Calculated properties

V$_{2}$Al$_{2}$O$_{7}$ [C2/c] by r2SCAN50 => calculated energy separation between the highest filled and lowest empty states 6.800 eV, largest atomic spin magnetic moment 0.838 μB
GaIn$_{3}$Sb$_{4}$ [I$\bar{4}$2m], Pb atom occupying a Ga lattice site (Pb$_{\mathrm{Ga}}$), substitution level 1/4 by optB86b-vdW => calculated energy separation between the highest filled and lowest empty states 0.000 eV
CsKMgPb [Ama2], Na substituting for K, 1 in 8 by DFT-LDA => calculated energy separation between the highest filled and lowest empty states 0.019 eV
Bi$_{2}$Hg$_{13}$Se$_{9}$Te$_{6}$ [P1], near pair by HSE06 hybrid DFT => calculated energy separation between the highest filled and lowest empty states 0.051 eV
SnGe7 [P-4m2], Ga substituting for Sn, 1 in 4 by DFT (PBEsol) => calculated energy separation between the highest filled and lowest empty states 0.000 eV
VSc$_{2}$O$_{5}$ [I$\bar{4}$], Ga atom occupying a vanadium lattice site (Ga$_{\mathrm{V}}$) (4-fold site), substitution level 1/5 by HSE06 hybrid DFT => calculated energy separation between the highest filled and lowest empty states 0.213 eV, total spin magnetic moment of the cell 3 μB, largest atomic spin magnetic moment 0.646 μB
AgCa$_{2}$N [Cmcm], neutral native Ag interstitial (Ag$_{\mathrm{i}}$), cell size N$_{atoms}$ = 32 by HSE06 hybrid DFT => calculated energy separation between the highest filled and lowest empty states 0.000 eV
Al$_{4}$In$_{2}$N$_{3}$P$_{3}$ [P3m1] by r2SCAN+rVV10 => calculated energy separation between the highest filled and lowest empty states 0.000 eV
Zn$_{4}$BeTe$_{5}$ [R3m], Bi atom occupying a Zn lattice site (Bi$_{\mathrm{Zn}}$) (site 3 of 4), substitution level 1/16 by r2SCAN0 => calculated energy separation between the highest filled and lowest empty states 0.847 eV, largest atomic spin magnetic moment 0.365 μB
RuZrI$_{6}$ [P31m], neutral Zr-on-I antisite (Zr$_{\mathrm{I}}$) (site 2 of 2), cell size N$_{atoms}$ = 24 by r2SCAN+rVV10 (remark: doubtful) => calculated energy separation between the highest filled and lowest empty states 0.458 eV
PdCaBN [P4/nmm], C atom occupying a N lattice site (C$_{\mathrm{N}}$), substitution level 1/8 by vdW-DF-cx => calculated energy separation between the highest filled and lowest empty states 0.000 eV
Sn4GeSe10 [P-3m1], neutral Se vacancy (site 5 of 5), 45-atom cell by r2SCAN+D3(BJ) => calculated energy separation between the highest filled and lowest empty states 0.145 eV
NbTlBa$_{2}$O$_{6}$ [R$\bar{3}$], neutral Tl-on-Ba antisite (Tl$_{\mathrm{Ba}}$), cell size N$_{atoms}$ = 30 by DD-r2SCANH => calculated energy separation between the highest filled and lowest empty states 1.301 eV, total spin magnetic moment of the cell 1 μB, largest atomic spin magnetic moment 0.319 μB
PtN2 [Pa-3], Mn substituting for Pt, 25% Mn by HSE06 hybrid DFT => calculated energy separation between the highest filled and lowest empty states 0.144 eV, total spin magnetic moment of the cell 3 μB, largest atomic spin magnetic moment 3.319 μB
ZnCd$_{4}$MgTe$_{6}$ [P3m1], Sb atom occupying a Te lattice site (Sb$_{\mathrm{Te}}$) (site 5 of 6), doped with 16.7% antimony by DFT (PBEsol) => calculated energy separation between the highest filled and lowest empty states 0.000 eV
Sn$_{4}$HfS$_{3}$Se$_{7}$ [P3m1], Fe atom occupying a Sn lattice site (Fe$_{\mathrm{Sn}}$) (site 3 of 4), substitution level 1/12 by HSE06 hybrid DFT => calculated energy separation between the highest filled and lowest empty states 0.000 eV, total spin magnetic moment of the cell 2 μB, largest atomic spin magnetic moment 2.988 μB
Ag$_{2}$Rb$_{2}$SeTe [P$\bar{6}$m2], neutral Ag-on-Te antisite (Ag$_{\mathrm{Te}}$), cell size N$_{atoms}$ = 24 by r2SCAN0 => calculated energy separation between the highest filled and lowest empty states 0.000 eV, total spin magnetic moment of the cell 1 μB, largest atomic spin magnetic moment 0.061 μB
stannite-type AZTS, Cr atom occupying a Sn lattice site (Cr$_{\mathrm{Sn}}$), substitution level 1/4 by DFT (PBEsol) => calculated energy separation between the highest filled and lowest empty states 0.000 eV
ferroelectric LiNbO3 [R3c], Lu substituting for Nb, 1 in 8 by Hartree-Fock => calculated energy separation between the highest filled and lowest empty states 12.18 eV
Al$_{3}$Ga$_{4}$N$_{5}$P$_{2}$ [Cm], Si atom occupying a Ga lattice site (Si$_{\mathrm{Ga}}$) (site 3 of 4), substitution level 1/8 by mBEEF => calculated energy separation between the highest filled and lowest empty states 0.000 eV
SnSi$_{11}$ [P31m], neutral Cu interstitial (Cu$_{\mathrm{i}}$), cell size N$_{atoms}$ = 36 by r2SCAN meta-GGA => calculated energy separation between the highest filled and lowest empty states 0.000 eV
Pb$_{4}$S$_{3}$Te [Amm2], neutral Pb-on-Te antisite (Pb$_{\mathrm{Te}}$), cell size N$_{atoms}$ = 32 by HSE06 hybrid DFT (remark: doubtful: the moment doesn't fit the electron count, so bands are partly filled on this k-mesh) => calculated energy separation between the highest filled and lowest empty states 0.000 eV, total spin magnetic moment of the cell 1.25 μB, largest atomic spin magnetic moment 0.338 μB
In6AlAs5Sb2 [P1], neutral In interstitial, 28-atom cell by r2SCAN meta-GGA => calculated energy separation between the highest filled and lowest empty states 0.000 eV
pyrochlore-type lanthanum zirconium oxide, Fe atom occupying a Zr lattice site (Fe$_{\mathrm{Zr}}$), substitution level 1/8 by HSE12 => calculated energy separation between the highest filled and lowest empty states 1.664 eV, total spin magnetic moment of the cell 4 μB, largest atomic spin magnetic moment 3.623 μB